Computed values

Sc3AuC2 (P63/mmc)
functional: r²SCAN
nearest-neighbour Sc–C distance: 2.21 Å
nearest-neighbour Sc–Au distance: 2.98 Å

Pt6SnGe (P4/mmm, No. 123)
functional: r²SCAN
average Pt Bader charge: -0.34 e
average Sn Bader charge: 1.25 e
average Ge Bader charge: 0.82 e

NdAgAs2 (P4/nmm, No. 129)
functional: r²SCAN
ε2^inter(3 eV): 10
ε2^inter(5 eV): 8.3

Zr2Ni2P3 (C2/m, No. 12)
functional: r²SCAN
Re(ε) at 633 nm: 3.3
imaginary part of the dielectric constant at a wavelength of 633 nm: 17

Ca2NiCuGa (Imm2, No. 44)
functional: r²SCAN
free-carrier plasma energy without interband screening: 4.41 eV
lowest principal unscreened plasma frequency: 2.35 eV
energy of the lowest plasmon mode: 11.64 eV
plasmonic figure of merit −ε′/ε″ at 633 nm: 0.33
solar absorptance of an opaque sample: 37 %
daylight transmittance of a 10 nm film: 32 %

delta′-niobium nitride
functional: r²SCAN
ε2^inter(3 eV): 23
ε2^inter(5 eV): 8.3

NaCu4As2 (R-3m, No. 166)
functional: r²SCAN
rigidity modulus: 21.8 GPa
elastic modulus: 58.7 GPa
Poisson's ratio (μ): 0.34
density: 6.26 g/cc
modulus of hydrostatic compression: 53.5 GPa
universal elastic anisotropy (AU): 4.3

Sr3Ag2In4 (C2/m)
functional: r²SCAN
stiffness coefficient c46: -3.1 GPa

Ba4YZn5 (P4/mmm, No. 123)
functional: r²SCAN
ρλ figure of merit along the worst transport axis: 35.1 ×10⁻¹⁶ Ω m²

LaPdAgIn (R3m)
functional: r²SCAN
nearest-neighbour Pd–In distance: 2.76 Å
nearest-neighbour La–Pd distance: 2.86 Å
nearest-neighbour Ag–In distance: 2.98 Å

Na4NiF6 (R-3c, No. 167)
functional: r²SCAN+U
onset of opposite-spin states below the top of the valence band: 0.11 eV
energy separation between the spin-up and spin-down conduction band minima: 0.10 eV

ScPt7 (Fm-3m)
functional: r²SCAN
bulk modulus B0: 242 GPa

Na5LiBr6 (C2/m, No. 12)
functional: r²SCAN+rVV10
hole eff. mass (14° from [101]): 2.1 m_0
hole eff. mass (14° from [10−1]): 2.3 m_0
b-axis hole effective mass: 2.5 m_0

SrInSn2 (P4/mmm, No. 123)
functional: r²SCAN
intensity reflection coefficient at 450 nm: 68 %
intensity reflection coefficient at 550 nm: 73 %
intensity reflection coefficient at 633 nm: 68 %
intensity reflection coefficient at 650 nm: 68 %

Pb5Al3F19 (I4cm, No. 108)
functional: HSE06
calculated direct gap Eg^dir: 6.68 eV
calculated Eg (with SOC): 6.03 eV
calculated minimum direct band gap with spin-orbit coupling: 6.08 eV

Tl2HgPaI6 (R3, No. 146)
functional: r²SCAN+rVV10
net magnetic moment μ: 0.10 μ_B/atom